First-principles data

When MgCu4P2 in P42/mnm (wavelength: 633, thickness: 10) is calculated with r²SCAN, the colour coordinate b* is -5, the C* is 7, the flat-surface solar absorptance is 54 %, the luminous transmittance in daylight (10 nm film) is 22 %, the width of the hyperbolic energy window is 0.00 eV and the reflectivity difference ΔR between polarisations at λ = 633 nm is 9 points.
When K6AlO3 in P-1 (wavelength: 633, thickness: 10) is calculated with GGA-PBEsol, the colour coordinate b* is 74, the C* is 78, the flat-surface solar absorptance is 46 %, the luminous transmittance in daylight (10 nm film) is 95 %, the width of the hyperbolic energy window is 0.00 eV and the reflectivity difference ΔR between polarisations at λ = 633 nm is 30 points.